DFT results

monoclinic MnCoIrP (C2/m); r²SCAN; atomisation energy per atom 4.89 eV atom⁻¹
LuZr2Ga3 (Cmcm); r²SCAN; atomisation energy per atom 4.72 eV atom⁻¹; D(E_F) 0.59 per eV per atom
orthorhombic CsGeCl₃ (P2₁2₁2₁); r2SCAN+rVV10; atomisation energy per atom 3.33 eV atom⁻¹
rhombohedral Sc₄Be₃Ge₄ (R3m); r²SCAN; atomisation energy per atom 4.56 eV atom⁻¹; D(E_F) 0.417 per eV per atom
cubic Ir₂NbAl (Fm-3m); r²SCAN; atomisation energy per atom 6.67 eV atom⁻¹
LiSi2BO6 (P1); r²SCAN; atomisation energy per atom 6.22 eV atom⁻¹
YIn2N3 (Cmc21); r²SCAN; atomisation energy per atom 4.51 eV atom⁻¹